Compound, Space group, System, Method, Remark, Result
alpha-quartz GeO2, P3121, "Mg on Ge's site, in its lowest form at each charge", r²SCAN, a doubtful state; not checked against measurements, "defect relaxation volume for q = 0 -4.4 Å³; dE_f/dε for biaxial strain in the (001) plane, tension positive, q = 0 55 meV/%; strain derivative of the defect formation energy for uniaxial stress along [100] (tensile strain positive), charge state 0, minimum over defect orientations -50 meV/%; highest slope of formation energy vs. tensile strain among defect orientations, uniaxial stress along [100], charge 0 103 meV/%"
wurtzite gallium nitride, P63mc, "Be–Be complex (Be(Ga)–Be(i)), charge +1, atom: N with 2 Be at 1.77 to 1.85 Å and 3 Ga at 2.01 to 2.05 Å, 1.8 Å from the defect", PBEsol ΔSCF on r2SCAN geometries, such values missed their lab check, N 1s core-level binding energy shift from the defect-free crystal 0.71 eV